Calculated properties

r²SCAN gives the Hf-Sc-Zn compound HfScZn<sub>4</sub> (P6<sub>3</sub>mc) a density of 8.253 g/cm³, a mean distance to the nearest neighbour of 2.687 Å, a lattice constant a of 5.198 Å, a lattice constant c of 8.340 Å and a mean distance from the Hf site to its 16 nearest neighbours of 3.059 Å.
HSE gives Al<sub>4</sub>ZnAs<sub>4</sub>Te (R3m) a density of 4.155 g/cm³, a mean distance to the nearest neighbour of 2.477 Å, a lattice constant a of 4.068 Å, a lattice constant c of 50.24 Å and a mean distance from the Te site to its 4 nearest neighbours of 2.617 Å.